* 4H-SiC(000-1) with one H on each top C atom, after adsorbing 2.0 HF per nm², 0.98 nm² slab cell: r²SCAN+rVV10 (remark: a rebuilt layer, which a real surface needn't reach; on the hexagonally stacked one of this polytype's two terraces) q_C from Bader analysis before modification, averaged over surface C that will bond to 1 added H -2.89 e, mean Bader charge of surface C bonded to 1 added H, after modification -2.16 e, mean C–Si back-bond length before modification, for back bonds that stay intact, surface C bonded to 1 of the added H 1.884 Å, mean bond distance from surface C carrying 1 added H to its back-bonded Si neighbours, intact bonds, after modification 1.866 Å
* hexagonal La₂O₃(0001), originally bare, with an adsorbed HCl density of 11.6 nm⁻², 1.20 nm² slab cell: r²SCAN+rVV10 (remark: a rebuilt layer, which a real surface needn't reach) average Bader charge before modification on lifted surface La bonded to 4 added Cl 2.09 e, post-modification mean Bader charge, lifted surface La bonded to 4 added Cl 2.19 e, mean intact La–O back-bond length prior to modification for a raised surface La atom that binds 4 added Cl 2.389 Å, d_avg of uncleaved lanthanum–oxygen back bonds once the surface is modified (lifted surface La carrying 4 added Cl) 2.437 Å
* Ge(111) terminated with 1 ML Cl (one per top Ge atom) and carrying an extra 6.4 Cl/nm², 1.25 nm² slab cell: r²SCAN+rVV10 (remark: a rebuilt layer, which a real surface needn't reach) q_Ge from Bader analysis before modification, averaged over surface Ge that will bond to 1 added Cl -0.01 e, mean Bader charge of surface Ge bonded to 1 added Cl, after modification 0.52 e, average initial length of the Ge–Ge back bonds left unbroken by the modification, for surface Ge atoms that bond to 1 added Cl 2.444 Å, mean Ge–Ge back-bond length after modification, intact back bonds of surface Ge bonded to 1 added Cl 2.513 Å
* initially bare InP(110), after adsorbing 2.7 I per nm², 1.47 nm² cell: r²SCAN+rVV10 (remark: a rebuilt layer, which a real surface needn't reach) average Bader charge before modification on lifted surface In bonded to 2 added I 0.87 e, post-modification mean Bader charge, lifted surface In bonded to 2 added I 1.02 e, mean intact In–P back-bond length prior to modification for a raised surface In atom that binds 2 added I 2.509 Å, d_avg of uncleaved indium–phosphorus back bonds once the surface is modified (lifted surface In carrying 2 added I) 2.602 Å